Simulation summary

At the r2SCAN+rVV10//rev-vdW-DF2 level, *(CH3)3CNH → *(CH3)3CN + *H on Mo5Si3(110) (Si-terminated) (remark: not checked against measurements) shows a reaction energy (each species adsorbed separately) of -0.34 eV.
According to r2SCAN on r2SCAN+rVV10 geometries, an Al atom (bonded to 2 C and Cl, and to O of the surface) of intact adsorbed AlMe2Cl on amorphous HfO2 bearing 6.7 OH groups per square nanometer (surface coverage 0.84 nm⁻²) (remark: one small patch, and a learned potential made the glass) has a Bader charge of Al (ground state) of 2.34 e, a Bader charge of Al (with the core hole, counting its charge) of 2.48 e and an adsorbate's gain of Bader electrons with the core hole (which overstates the charge transfer) of 0.16.
According to ωB97M-V//ωB97X-D3(BJ), gaseous Zr (name: zirconium atom) (remark: not checked against measurements; an atom's spin-orbit lowering may be too small) has an adiabatic electron affinity of 0.29 eV.
According to r2SCAN+rVV10, a 5-atom Pt cluster on Ru(0001) (unreacted with the surface) (remark: this method missed its lab check; a larger cell may hold a lower, longer shape) has an energy of the heaped or upright form less the flat-lying form of 1.33 eV.
At the harmonic transition-state theory on RPBE//rev-vdW-DF2 level, the reaction Ti(CH3CH(CH3)OH)(CH3CH(CH3)O)2(NH)* → Ti(CH3CH(CH3)O)2(NH)* + CH3CH(CH3)OH* on N/Ti-terminated TiN(100) shows a log10 of the forward rate constant in s⁻¹ (200 °C) of 9.0, a log10 of the forward rate constant in s⁻¹ (300 °C) of 9.7, a log10 of the forward rate constant in s⁻¹ (400 °C) of 10.2 and a log10 of the backward rate constant in s⁻¹ (300 °C, per site at unit coverages) of 7.4.
At the rev-vdW-DF2//r2SCAN+rVV10 level, the etch step (*O)SiF3 + *Si-F → *O-*Si + SiF4(g) (SiF4 leaving, with a neighbour's F; once the site has reacted with 2 HF) on α-cristobalite SiO2(101) with 4.9 × 10¹⁴ F atoms per cm² (1.63 nm² supercell) (remark: not checked against measurements) shows a reaction energy (to the adsorbed products, before desorption) of 2.54 eV.
According to LAK with a full core hole on r2SCAN geometries, a random O atom in InGaZnO4 (amorphous, low density, 5.24 g/cm³) (defect-free) (remark: such values missed their lab check; a learned potential made the glass) has an onset of the O K-edge absorption (where the cross-section reaches 0.25 Mb, with 1 eV broadening, calibrated to ZnO's measured peak, mean over the 3 sites where it's bonded to 1 In and 2 Ga) of 532.25 eV, an onset of the O K-edge absorption (where the cross-section reaches 0.25 Mb, with 1 eV broadening, calibrated to ZnO's measured peak, mean over the 8 sites where it's bonded to 1 In, 1 Ga and 1 Zn) of 531.84 eV, a centroid of the O K-edge absorption (over 528 to 548 eV, with 1 eV broadening, calibrated to ZnO's measured peak, mean over 32 sites) of 538.47 eV, a centroid of the O K-edge absorption (over 528 to 548 eV, with 1 eV broadening, calibrated to ZnO's measured peak, lowest of 32 sites) of 538.04 eV, a centroid of the O K-edge absorption (over 528 to 548 eV, with 1 eV broadening, calibrated to ZnO's measured peak, highest of 32 sites) of 539.20 eV and a scatter (1σ) of the centroid of the O K-edge absorption (over 32 sites) of 0.25 eV.
At the r2SCAN-D4//ωB97X-D3(BJ) level, the gas-phase dissociative ionization e⁻ + GeH3(iBu) → GeH2(iBu)⁺ + H + 2 e⁻ (remark: not checked against measurements) shows a thermochemical threshold energy at 0 K of 10.42 eV.
According to r2SCAN+rVV10, a 5-atom Cu cluster on β-Si3N4(0001) with 6.0 Si-H and 6.0 NH per nm² (lowest flat-lying form) (remark: the flat form may be barely stable, or a saddle; the flat form isn't level) has a shortest Cu-Cu distance within the cluster of 2.30 Å, a shortest distance to a surface H atom of 1.69 Å, a net Bader charge on the cluster of -0.05 e, a net Hirshfeld spin moment on the cluster of 0.8 μB and an adhesion energy against the free cluster frozen in this shape (positive if bound) of 1.45 eV.
According to rev-vdW-DF2 on r2SCAN+rVV10 geometries, one Ne atom in amorphous phase of AlN (remark: not checked against measurements; a learned potential made the glass) has a barrier to permeation (highest point of the easiest path through the glass, relative to the free gas, median over 5 cells) of 4.22 eV.
At the RPBE on r2SCAN geometries level, Na impurity in tetragonal molybdenum disilicide (space group I4/mmm, tetragonal) (rich limits from the elemental reference phases or the onset of spontaneous vacancy formation, neglecting secondary compound phases) (remark: the same calculation in r2SCAN missed its lab check; may not be converged with the cell's size; this route is in doubt) shows an equilibrium activation energy of diffusion by Si vacancies, from its most stable site (Mo-rich) of 2.43 eV and an equilibrium activation energy of diffusion by Si vacancies, from its most stable site (Si-rich) of 3.16 eV.
At the a collision-limit estimate on ωB97M-V//PBE0-D3(BJ) level, the gas-phase reaction ZnCl(OCH2CF3) → ZnCl + OCH2CF3 (remark: not checked against measurements; unsure, as CCSD(T) disagrees) shows a log10 of an upper bound on the high-pressure rate constant in s⁻¹ (200 °C) of -21.2, a log10 of an upper bound on the high-pressure rate constant in s⁻¹ (300 °C) of -14.2 and a log10 of an upper bound on the high-pressure rate constant in s⁻¹ (400 °C) of -9.3.